First-principles data

When the reaction O-H* + Hf(OiPr)4 → O-Hf(OiPr)3* + iPrOH (Hf(OiPr)4 = tetraisopropoxohafnium) at a full inhibitor layer of aniline (bound by aniline + OH* → C6H6N* + H2O; 4.2 per nm²) on amorphous HfO2 with 6.7 OH per nm² (1.19 nm² cell) is calculated with r2SCAN+rVV10 (remark: a surface atom is drawn up, over an unknown barrier; an unconfirmed saddle; one patch of a glass that a learned potential made), the Bader charge of the reacting H atom at the transition state is 0.64 e and the Bader charge of the reacting Hf atom at the transition state is 2.67 e.